Simulation summary

GaBP2 (#160) by DFT (PBEsol) -> elastic Debye temperature θ_D 606.5 K
InGaAlSb3 (Cm) by SevenNet-0 (machine-learned potential) -> elastic Debye temperature θ_D 176.8 K
PbZnTe2 (#166) by DFT (PBEsol) -> elastic Debye temperature θ_D 172.1 K
GeSi2 (#156) by DFT (PBEsol) -> elastic Debye temperature θ_D 497.1 K
LiPTeO6 (#74) by DFT (PBEsol) -> elastic Debye temperature θ_D 748.0 K
C7Si5 (C2) by GFN1-xTB (tight binding) -> elastic Debye temperature θ_D 1023 K
Al3PAs2 (#44) by PET-OMat-S (machine-learned potential) -> elastic Debye temperature θ_D 420.1 K
Zr3Si3N8 (#166) by DFT (PBEsol) -> elastic Debye temperature θ_D 606.2 K
wurtzite BP by DFT (PBE) -> elastic Debye temperature θ_D 1066 K [observed: BP (adamantine, F-43m): Debye temperature 975 K (single crystal)]
MnFePd (#8) by PET-OMat-S (machine-learned potential) (remark: doubtful) -> elastic Debye temperature θ_D 323.8 K
GaAl2Sb3 (#156) by DFT (PBEsol) -> elastic Debye temperature θ_D 271.4 K
YScGaN3 (#156) by DFT (PBEsol) -> elastic Debye temperature θ_D 544.5 K
NaCl-type ZrB by DFT (PBE) -> elastic Debye temperature θ_D 515.2 K
Ga6AsSb5 (#8) by PET-OMAD-S (machine-learned potential) -> elastic Debye temperature θ_D 245.8 K
Sn2GeSi5 (#111) by DFT-LDA -> elastic Debye temperature θ_D 410.9 K
YLaAl2O6 (P-3m1) by DFT (PBE) -> elastic Debye temperature θ_D 487.9 K
moissanite-6H (SiC), P63mc before relaxation by SevenNet-l3i5+D3(BJ) (machine-learned potential) -> elastic Debye temperature θ_D 945.1 K [observed: Debye temperature 1200 K (6H, 300 K)]
InPO4 (I41/amd) by DFT (PBEsol) -> elastic Debye temperature θ_D 514.3 K
ZrVC2 (P4/mmm) by DFT (PBEsol) -> elastic Debye temperature θ_D 794.0 K
Ge3Sn (#115) by r2SCAN meta-GGA -> elastic Debye temperature θ_D 310.1 K
In5AlSb4As2 (#8) by DFT (PBEsol) (remark: doubtful) -> elastic Debye temperature θ_D 202.8 K
Sn5GeSi10 (P2) by PET-MAD-S 1.6 (machine-learned potential) -> elastic Debye temperature θ_D 352.0 K
ω-Ti by GFN1-xTB (tight binding) -> elastic Debye temperature θ_D 399.9 K [observed: Ti (phase not stated): Debye temperature 420 K (mostly from low-temperature calorimetry)]
Na3SI (#146), in the unit cell of Ag3SI by DFT (PBE) -> elastic Debye temperature θ_D 221.4 K
BiAl3O6 (R3) by r2SCAN meta-GGA -> elastic Debye temperature θ_D 610.1 K
double perovskite Ba2ScNbO6 (#225) by PBE+D3(BJ) -> elastic Debye temperature θ_D 545.0 K
L12 Pd3Fe (#221) by DFT (PBEsol) -> elastic Debye temperature θ_D 369.2 K
B2 FeSi by MACE-MPA-0 (machine-learned potential) -> elastic Debye temperature θ_D 743.9 K [observed: FeSi (B20, P213): Debye temperature 680 K (from elastic constants)]
HgZn2SeTe2 (#119) by PBEsol+D3(BJ) -> elastic Debye temperature θ_D 175.0 K
CsS2O6 (#166) by r2SCAN+D4 -> elastic Debye temperature θ_D 649.5 K
Ga5PAs4 (#8) by PET-OMat-S+D3(BJ) (machine-learned potential) -> elastic Debye temperature θ_D 330.2 K
NbP (#187), in the unit cell of WP by DFT (PBEsol) -> elastic Debye temperature θ_D 588.1 K